Compound  Functional  Remark  Eth (thermochemical, 0 K) [eV]
the gas-phase dissociative ionization e⁻ + AlMe2(CF3) → AlMe2⁺ + CF3 + 2 e⁻  r²SCAN-D4//ωB97X-D3(BJ)  not checked against measurements  9.52